{"compound": "(11-20) Ga2NAs surface", "space_group": "#160", "system": "7.2 Å film", "method": "r2SCAN", "IP [eV]": 5.11}
{"compound": "Sn3S2Se4", "space_group": "#12", "system": "nanosheet, 1 layer", "method": "PBE+D3(BJ)", "⟨dNN⟩ [Å]": 2.647, "out-of-plane distance between the outermost atoms [Å]": 3.277, "lattice parameter a [Å]": 3.769, "b-axis length [Å]": 19.53}
{"compound": "SiSn", "space_group": "Pmma", "method": "PBE", "density of states within about 0.4 eV of the Fermi energy [states/eV per atom]": 0.122, "G_VRH [GPa]": 33.53, "VRH-averaged elastic modulus E [GPa]": 83.41}
{"compound": "(100) CoNiAl2 surface", "space_group": "#51", "system": "4.0 Å film", "method": "r2SCAN", "density of states within about 0.2 eV of the Fermi energy [states/eV per atom]": 0.711}